Calculated properties

LDA (VWN) gives TiTaMoAl (F-43m) (remark: doubtful) a density of states within about 0.2 eV of the Fermi level of 0.409 states/eV per atom and a mean Fermi velocity of 2.148 10⁵ m/s.
GGA-PBEsol gives CoNi2Cu3Sn2 (Pm) (under uniaxial strain of -3% in the [100] direction) a density of states within about 0.2 eV of the Fermi level of 0.609 states/eV per atom, an energy relative to the unstrained cell of 4.959 meV/atom and a uniaxial stress, positive in tension of -3.839 GPa.